DFT results

| formula | space group | case | method | remark | result |
|---|---|---|---|---|---|
| Al8SbAs7 | F-43m | Se on As's site, an ordered alloy, on the 24g site with 4 Al neighbours at a mean 2.47 Å | DFT (r2SCAN) | - | Bader charge of the Se atom in charge state +1 -1.58 e |
| ordered AlSb₀.₅As₀.₅ | P-4m2 | Se-on-Sb substitution (SeSb), alloy with ordered site occupancies | r²SCAN+rVV10 | - | Bader charge of the Se atom in charge state +1 -1.58 e |
| ferroelectric LiNbO3 | R3c | Se on O's site | DFT (r2SCAN) | this charge state isn't settled | Bader charge of the Se atom in charge state -1 -0.94 e |